{"formula": "Ge5STe4", "sg": "Cm", "case": "(010) facet, film 6.2 angstroms in thickness", "xc": "DFT-LDA", "electron affinity [eV]": 4.46}
{"formula": "tantalum(V) oxide (Ta2O5)", "sg": "Cmmm", "case": "(010) facet, film 19.5 angstroms in thickness", "xc": "WC", "electron affinity [eV]": 4.65, "experiment": "Ta2O5 (phase not stated): electron affinity 3.3 eV"}
{"formula": "GeSiN2O", "sg": "P2_1", "case": "(001) facet, film 19.2 angstroms in thickness", "xc": "GGA-PBEsol", "electron affinity [eV]": 3.75}
{"formula": "zinc-blende indium(III) antimonide", "case": "(110) facet, film 9.4 angstroms in thickness", "xc": "GGA-PBE", "electron affinity [eV]": 3.87, "experiment": "electron affinity 4.59 eV (single crystal, (110) face, photoelectric threshold minus gap)"}
{"formula": "2H-SiGe", "case": "(10-10) facet, H-passivated thin film, t = 13.6 Å", "xc": "SCAN", "electron affinity [eV]": 3.60}
{"formula": "lanthanum lutetium oxide (LaLuO3)", "case": "thin (11-20)-oriented layer, thickness ≈ 8 Å, indices referred to the ordered cell, Al substituted for the outermost La", "xc": "GGA-PBE", "electron affinity [eV]": 2.96}
{"formula": "Al2PAs", "sg": "R3m", "case": "(11-20) facet, film 5.9 angstroms in thickness", "xc": "HSE03", "electron affinity [eV]": 5.04}
{"formula": "SnSiO4", "sg": "P2_1/c", "case": "(010) facet, film 4.6 angstroms in thickness", "xc": "PBEsol+D3", "electron affinity [eV]": 5.83}
{"formula": "corundum-type indium sesquioxide", "sg": "R-3c", "case": "(0001) facet, film 12.1 angstroms in thickness", "xc": "GGA-PBE", "electron affinity [eV]": 4.99, "experiment": "In2O3 (Ia-3): electron affinity 4.45 eV"}
{"formula": "MgNa4Te2Cl2", "sg": "I4/mmm", "case": "(100) facet, film 11.8 angstroms in thickness", "xc": "DFT-LDA", "electron affinity [eV]": 3.29}
{"formula": "PtS", "sg": "P42/mmc", "case": "(101) surface, 18.3 Å film", "xc": "GGA-PBEsol", "electron affinity [eV]": 5.25}
{"formula": "NaCs2Br3", "sg": "P-3m1", "case": "(11-20) facet, film 7.1 angstroms in thickness", "xc": "GGA-PBE", "electron affinity [eV]": 1.68}
{"formula": "Pb2RbAsBr2", "sg": "P-6m2", "case": "(11-20) facet, film 4.3 angstroms in thickness", "xc": "r2SCAN+rVV10", "electron affinity [eV]": 2.87}
{"formula": "příbramite (CuSbSe2)", "sg": "Pnma", "case": "(010) surface, 4.0 Å film", "xc": "GGA-PBE", "electron affinity [eV]": 4.30, "experiment": "CuSbSe2 (Pnma): electron affinity 3.84 eV (hydrazine solution-processed film, from valence band edge plus gap)"}
{"formula": "C", "sg": "Fd-3m", "case": "(111) surface, 6.2 Å film, hydrogen-capped", "xc": "MS2", "electron affinity [eV]": 0.65}
{"formula": "lithium fluoride (LiF)", "case": "thin (001)-oriented layer, thickness t ≈ 10 Å", "xc": "MS2", "electron affinity [eV]": 0.62}
{"formula": "Ga2TeSe", "sg": "R3m", "case": "freestanding sheet, 3 layers thick", "xc": "r2SCAN meta-GGA", "remark": "doubtful", "electron affinity [eV]": 3.73}
{"formula": "PtBa2H6", "sg": "Cmce", "case": "(110) facet, film 5.4 angstroms in thickness", "xc": "AM05", "electron affinity [eV]": 1.24}
{"formula": "CaV2O6", "sg": "C2/m", "case": "(110) surface, 13.8 Å film", "xc": "r2SCAN meta-GGA", "electron affinity [eV]": 4.85}
{"formula": "ferroelectric LiNbO3", "sg": "R3c", "case": "(11-20) surface, 10.3 Å film", "xc": "GGA-PBE", "electron affinity [eV]": 3.82, "experiment": "LiNbO3 (R3c): electron affinity 1.5 eV"}
{"formula": "disodium triselenide (Na2Se3)", "sg": "Cmc2_1", "case": "(110) facet, film 5.8 angstroms in thickness", "xc": "GGA-PBEsol", "electron affinity [eV]": 3.25}
{"formula": "orthorhombic magnesium silicon nitride", "case": "(010) facet, film 13.0 angstroms in thickness", "xc": "DFT-LDA", "electron affinity [eV]": 2.58}
{"formula": "Al4PBi2Sb", "sg": "P3m1", "case": "(11-20) facet, film 4.3 angstroms in thickness", "xc": "GGA-PBE", "electron affinity [eV]": 3.59}
{"formula": "gamma-lithium metaaluminate", "case": "(001) facet, film 4.7 angstroms in thickness", "xc": "GGA-PBEsol", "electron affinity [eV]": 2.59}